{"formula": "K3Cl2I", "sg": "P-3m1, #164", "case": "(11-20) surface, 11.4 Å film", "xc": "HSE06", "computed E_gap [eV]": 4.5}
{"formula": "InB4Sb5", "sg": "Cm, #8", "case": "neutral point defect Va(Sb) (next to 3 B), 30-atom cell, from the pure elements", "xc": "HSE06", "remark": "doubtful: it includes the strain energy of another functional's geometry", "E_form [eV]": 0.4}
{"formula": "Pt4La3", "sg": "R-3, #148", "case": "point defect Lu(La), 1 in 12", "xc": "PET-MAD-S 1.6 (machine-learned potential)", "substitution energy [eV]": 0.0}
{"formula": "PtLa6Se3S2", "sg": "P-1, #2", "case": "neutral point defect Pt(S), 36-atom cell, from the pure elements", "xc": "r²SCAN", "E_form [eV]": 2.7}
{"formula": "GaHf4GeC2", "sg": "P-6m2, #187", "case": "point defect Zr(Hf) (site 2 of 2), 1 in 16", "xc": "r²SCAN", "N(E) within ~0.4 eV of EF [states/eV per atom]": 0.305}
{"formula": "Ir2TaTi", "sg": "P4/mmm, #123", "xc": "r2SCAN-L", "N(E) within ~0.2 eV of EF [states/eV per atom]": 0.525, "mean Fermi speed [10⁵ m/s]": 4.206}
{"formula": "TlYSeTe", "sg": "P-6m2, #187", "case": "neutral point defect Va(Se), 32-atom cell", "xc": "evGW0@r2SCAN", "remark": "doubtful", "computed widest band gap in the vicinity of the Fermi level [eV]": 0.935}
{"formula": "GaInAl2P3Sb", "sg": "Amm2, #38", "xc": "SevenNet-0 (machine-learned potential)", "bulk modulus B [GPa]": 63}